Calculated properties

When Na$_{6}$BiH$_{2}$Br (space group P4/mmm) is calculated with HSE06, the computed least direct gap is 0.80 eV.

We ran HSE06 on Tl$_{2}$Cd$_{3}$Se$_{4}$ (space group Ibam) and found that its computed least direct gap is 1.97 eV.